Simulation summary

When the (001) facet of tetragonal BaPt<sub>4</sub>In<sub>6</sub> (I-42m, tetragonal) (10.0 Å slab) is calculated with r2SCAN, the WF is 4.10 eV. When the (110) facet of tetragonal HfTiAuCu (P4mm, tetragonal) (11.6 Å slab) is calculated with LDA, the WF is 4.23 eV.